Computed values

- Au2CuSn4 (R-3m): optB88-vdW calculated band gap 0.00 eV
- Ru5Ni (Cmmm): PBEsol (remark: without LO-TO splitting) highest zone-center phonon 251 cm-1
- ScPb2NbO6 (P4/mmm): r2SCAN (remark: doubtful) hole mass (harmonic mean over directions) 0.499 m_e
- Sc4FeIr (P4/mmm): BEEF-vdW reflectance at 589 nm 45.69 %, refractive index at 589 nm 2.863, extinction coefficient at 589 nm 2.482, refractive index at 193 nm 0.815, extinction coefficient at 193 nm 1.948
- Ta2Mn4FeIr (Pm): MACE-MPA-0 (machine-learned potential) (remark: not the ground state) bulk modulus 153 GPa
- Sc4SnSe3 (Cmmm), -0.75% (010) biaxial strain: r2SCAN density of states within about 0.2 eV of the Fermi level 0.444 states/eV per atom, energy relative to the unstrained cell 1.550 meV/atom, mean in-plane stress, positive in tension -1.580 GPa
- Mg4SiGe3P2As6 (P1), -0.75% strain applied along the [001] axis: r2SCAN (remark: doubtful) electron effective mass 0.69 m_e
- SbAlBr6 (C2/m): rev-vdW-DF2 volume 33.8 Å³/atom
- Y3Co7Ru2 (R-3m): r2SCAN magnetic moment 1.07 μB/atom
- body-centered cubic vanadium metal: HSE06 density of states within about 0.2 eV of the Fermi level 1.302 states/eV per atom, mean Fermi velocity 5.289 10⁵ m/s
- CuSbAs2 (I-42d), +3% (001) biaxial strain: r2SCAN density of states within about 0.2 eV of the Fermi level 0.115 states/eV per atom, energy relative to the unstrained cell 11.69 meV/atom, mean in-plane stress, positive in tension 2.534 GPa
- CsOsF6 (caesium hexafluoroosmate(V)) (R-3m), +1% strain along [1-100], no Poisson relaxation: rVV10 largest spin moment on one atom 2.191 μB
- InBiNb2O8 (I-4): mBJ electron effective mass 1.49 m_e
- ScPb2TaO6 (P4/mbm): HSE06 energy relative to the I4/m order 18.04 meV/atom
- TaNb3Co4P4 (Pm), 9 GPa: SevenNet-0 (machine-learned potential) volume 12.4 Å³/atom
- MnNi5Al (P4/mmm): r2SCAN (remark: not the ground state) magnetic moment 0.13 μB/atom
- Mg2Zn3S2Se3 (Imm2): vdW-DF2 hole mass (harmonic mean over directions) 0.476 m_e
- W5Cr4 (I4/mmm): r2SCAN density 14.86 g/cm³, mean distance to the nearest neighbour 2.595 Å, lattice constant a 9.098 Å, lattice constant c 3.043 Å, mean distance from the W site to its 14 nearest neighbours 2.813 Å
- ErAgIn (P-62m): MACE-MPA-0 (machine-learned potential) shear modulus (Hill average) 34.69 GPa, Young's modulus (Hill average) 88.29 GPa, elastic constant C11 118.0 GPa, elastic constant C12 43.28 GPa, elastic constant C13 45.82 GPa, elastic constant C33 83.67 GPa
- PtAgF6 (R-3), +3% strain along [1-100], no Poisson relaxation: r2SCAN mean distance to the nearest neighbour 1.977 Å, shortest distance from F to its first shell of neighbours 1.936 Å, longest distance from F to its first shell of neighbours 1.936 Å
- Sr2IrPtGa4 (Amm2), +0.75% (001) biaxial strain: r2SCAN density of states within about 0.2 eV of the Fermi level 0.406 states/eV per atom, energy relative to the unstrained cell 0.977 meV/atom, mean in-plane stress, positive in tension 1.188 GPa
- Rb2SnPo2 (Ibam): HSE06 calculated smallest direct gap 1.394 eV
- Ta2GaSe2 (R-3m): r²SCAN+D3(BJ) lattice constant a 3.262 Å, lattice constant c 31.67 Å, density 10.06 g/cm³, mean distance to the nearest neighbour 2.586 Å, shortest distance from Se to its first shell of neighbours 2.540 Å, longest distance from Se to its first shell of neighbours 2.540 Å
- K2UO4 (potassium monouranate) (I4/mmm): HSE06 density 5.078 g/cm³, mean distance to the nearest neighbour 2.209 Å, lattice constant a 4.346 Å, lattice constant c 13.17 Å, mean distance from the K site to its first shell of neighbours 2.716 Å [lab value: a = 4.335, c = 13.13 Å (α)]
- C14H24CoN2O15P4 (C2/c): PBEsol+SOC (remark: doubtful: the run may have ended in a false, metastable or unconverged electronic or spin state) largest spin moment on one atom 0.962 μB, largest orbital moment on one atom, in size 0.069 μB
- Na2AlH5 (P4/mmm), +2.4% (110) biaxial strain: EV93 hole mass (harmonic mean over directions) 1.138 m_e, median energy of the optical transitions 7.531 eV
- Eu2CuAu3Si4 (C222): PBEsol volume 17.9 Å³/atom
- ZrNiRh2 (Pmmm): WC density of states within about 0.4 eV of the Fermi level 0.983 states/eV per atom
- NpMn2 (Fd-3m): r²SCAN+SOC magnetic moment 1.11 μB/atom [lab value: NpMn2 (Laves phase, Fd-3m): saturation moment per atom 0.133 μB (polycrystal, 5 K, extrapolated to saturation)]
- Au2PBi (I-42d): SCAN+rVV10 density of states within about 0.2 eV of the Fermi level 0.450 states/eV per atom
- IrSbTe (Pmn2_1): r2SCAN median energy of the optical transitions 3.357 eV
- InGa2B2Bi5 (R3m): r2SCAN formation energy 0.44 eV/atom